Calculated properties

GeSe in the amorphous state, reaction Ge-Ge + H2 → Ge-H + H-Ge of one molecule with one Ge-Ge bond, at one 2.65 Å bond picked for a low transition state, with the attacked Ge bonded to 2 Se and 2 Ge, and the leaving Ge to 2 Se and 2 Ge at angles of 92°, 114° and 116° to the bond, with the molecule beside it, before it reacts | r2SCAN+rVV10 (remark: a learned potential made the glass) | distance from the attacked Ge to the leaving Ge: 2.63 Å | distance from the attacked Ge to the molecule's attacking H: 2.77 Å | distance from the molecule's attacking H to the transferred H: 0.75 Å | distance from the leaving Ge to the transferred H: 3.02 Å